Calculated properties

formula, space group, method, result, lab value
CaLa2ZrO6, Ibca, r2SCAN, density 5.23 g/cm³; energy above competing phases 78 meV/atom; cohesive energy 6.85 eV/atom, -
Pd5Se4, I4/m, LDA, density 9.13 g/cm³; energy above competing phases 80 meV/atom; states at Fermi level 0.60 per eV per atom, -
BC8 Sn, -, r²SCAN+rVV10, density 6.23 g/cm³; cohesive energy 3.39 eV/atom; states at Fermi level 0.193 per eV per atom, "Sn (I41/amd): cohesive energy = 3.12 eV per atom (heats of formation); Sn (β, white, I41/amd): density = 7298 kg/m³ (298 K)"
Co5O8, P-3m1, r²SCAN+U+rVV10, density 5.66 g/cm³; energy above competing phases 126 meV/atom, -
graţianite (Bi2MnS4), -, r²SCAN+rVV10, density 6.11 g/cm³; energy above competing phases -1 meV/atom; cohesive energy 3.62 eV/atom, -
alpha-SnSe, Pnma, optB86b-vdW, density 6.08 g/cm³; energy above competing phases -91 meV/atom, "density = 6.18 g/cm³ (orthorhombic distorted rock salt, 300 K)"
Ac2TeS2, P-3m1, r²SCAN+rVV10, density 6.48 g/cm³; energy above competing phases -35 meV/atom; cohesive energy 5.65 eV/atom, -
Be5Sb2Te4, Pnma, r²SCAN+rVV10, density 5.16 g/cm³; energy above competing phases 29 meV/atom; cohesive energy 3.49 eV/atom, -